Calculated properties

Task: estimate the strained cells' levels (r²SCAN, without spin-orbit coupling) result for SnGeSeS (P21/m).
Answer: electron deformation potential 4.0 eV

Q: What does PBEsol, with HSE06's band energies give for delafossite CuInO2 (carriers: electrons)?
A: The μ_e (best axis, full e–ph matrix elements) is 200 cm2/V·s, the basal-plane electron mobility (tetragonal, trigonal or hexagonal crystal) is 200 cm2/V·s, the μ_n (∥ c) is 190 cm2/V·s, the weighted electron mobility μ(m*_DOS/m_e)^(3/2) is 61 cm2/V·s, the τ_m (electrons) is 52 fs and the magnitude of the Seebeck coefficient at an electron concentration of 10¹⁸ cm⁻³ in that model is 340 uV/K.